formula, symmetry, system, method, result
TiZrHfN3, "P3m1, trigonal", -, PET-OMAD-S (machine-learned potential), lowest optical phonon at the zone centre (negative if imaginary) 126.3 cm⁻¹
NaP, "P4/mmm, tetragonal", -, MACE-MPA-0 (machine-learned potential), lowest optical phonon at the zone centre (negative if imaginary) 121.3 cm⁻¹
full-Heusler AlFe2Nb, -, -, PBEsol, lowest optical phonon at the zone centre (negative if imaginary) 234.6 cm⁻¹
beta-SbO2, "C2/c, monoclinic", +3% [100] uniaxial strain, PBE+D4, lowest optical phonon at the zone centre (negative if imaginary) 77.17 cm⁻¹
CaF2-type NiSi2, -, "+2% strain along the [111] axis, no transverse cell relaxation", GFN1-xTB (tight binding), lowest optical phonon at the zone centre (negative if imaginary) 149.9 cm⁻¹
ordered CuIn0.5Al0.5O2, "P2/m, monoclinic", -, MACE-MPA-0 (machine-learned potential), lowest optical phonon at the zone centre (negative if imaginary) 91.01 cm⁻¹
ordered Sn0.5Ge0.5O2, "Cmmm, orthorhombic", +1.5% isotropic strain within the (010) plane, rigid-ion Morse (force field), lowest optical phonon at the zone centre (negative if imaginary) 151.7 cm⁻¹
B2 PdAl, -, -0.8% [110] uniaxial strain, PBEsol, lowest optical phonon at the zone centre (negative if imaginary) 235.0 cm⁻¹
Al5GaPAs5, "Cm, monoclinic", -, MACE-MPA-0 (machine-learned potential), lowest optical phonon at the zone centre (negative if imaginary) 76.23 cm⁻¹
CaMgV2P4, P4/mmm, -, MACE-MPA-0 (machine-learned potential), lowest optical phonon at the zone centre (negative if imaginary) -87.53 cm⁻¹
2H-InAgO2, "P6_3/mmc, hexagonal", -, PBEsol, lowest optical phonon at the zone centre (negative if imaginary) 28.89 cm⁻¹
PbZrO3, Amm2, -, PBEsol, lowest optical phonon at the zone centre (negative if imaginary) -72.07 cm⁻¹
SrCaZr2O6, Imm2, at 5 GPa, LDA, lowest optical phonon at the zone centre (negative if imaginary) -58.59 cm⁻¹; mean electronic relative permittivity 4.673; long-wavelength refractive index (mean over directions) 2.162
In4BP3Sb2, R3m, -, PET-MAD-S 1.6 (machine-learned potential), lowest optical phonon at the zone centre (negative if imaginary) 30.29 cm⁻¹
CuNaSe, "P4/nmm, tetragonal", +2.4% [110] uniaxial strain, PET-MAD-S 1.6 (machine-learned potential), lowest optical phonon at the zone centre (negative if imaginary) 54.91 cm⁻¹
MgGeN2, "R3m, rhombohedral", -0.75% isotropic strain within the (0001) plane, r2SCAN, lowest optical phonon at the zone centre (negative if imaginary) 160.5 cm⁻¹
ZnGeN2, "P3m1, trigonal", "+2.25% (0001) biaxial strain, out-of-plane dimension fixed", PBEsol, lowest optical phonon at the zone centre (negative if imaginary) 121.7 cm⁻¹
GeSi2, "I-4m2, tetragonal", -1% [001] uniaxial strain, Tersoff (force field), lowest optical phonon at the zone centre (negative if imaginary) 149.1 cm⁻¹
NiAs-type TiSb, P63/mmc, -, PBEsol, lowest optical phonon at the zone centre (negative if imaginary) 143.6 cm⁻¹
cubic HfPbO3, -, -, PBEsol, lowest optical phonon at the zone centre (negative if imaginary) -112.3 cm⁻¹
AlInO3, "R-3c, rhombohedral", lattice fixed to that of LaAlO3, MACE-MPA-0 (machine-learned potential), lowest optical phonon at the zone centre (negative if imaginary) -141.6 cm⁻¹
cubic InN, -, -1% [111] uniaxial strain, PBE, lowest optical phonon at the zone centre (negative if imaginary) 439.4 cm⁻¹
Ruddlesden-Popper ZrBa2S4, -, "+1% (001) biaxial strain, out-of-plane dimension fixed", PET-OMAD-S (machine-learned potential), lowest optical phonon at the zone centre (negative if imaginary) 35.12 cm⁻¹
SnPbO3, "P4mm, tetragonal", -, PBEsol, lowest optical phonon at the zone centre (negative if imaginary) -63.26 cm⁻¹; mean electronic relative permittivity 5.921
Hf3MoN4, Imm2, -, PET-OMat-S (machine-learned potential), lowest optical phonon at the zone centre (negative if imaginary) 114.5 cm⁻¹
ZrS2, "P-3m1, trigonal", -, LDA, lowest optical phonon at the zone centre (negative if imaginary) 167.2 cm⁻¹
hcp Ru, P63/mmc, "+2.25% biaxial strain in the (0001) plane, other dimensions held", PET-MAD-S 1.6 (machine-learned potential), lowest optical phonon at the zone centre (negative if imaginary) 182.9 cm⁻¹
Sn2CGe, P-4m2, -, rev-vdW-DF2, lowest optical phonon at the zone centre (negative if imaginary) 64.68 cm⁻¹
TaTiBa2O6, "P4/mmm, tetragonal", -, PBE, lowest optical phonon at the zone centre (negative if imaginary) 101.4 cm⁻¹
TaCSi, "P3_212, trigonal", -, PET-OMat-S (machine-learned potential), lowest optical phonon at the zone centre (negative if imaginary) -108.4 cm⁻¹
MgB2F8, "P-3m1, trigonal", -, PBE+D3(BJ), lowest optical phonon at the zone centre (negative if imaginary) 27.02 cm⁻¹; mean electronic relative permittivity 1.799; long-wavelength refractive index (mean over directions) 1.341; birefringence (extraordinary less ordinary index) 0.000
hexagonal TiBaO3, "P6_3/mmc, hexagonal", +1% [1-100] uniaxial strain, rigid-ion Morse (force field), lowest optical phonon at the zone centre (negative if imaginary) 67.39 cm⁻¹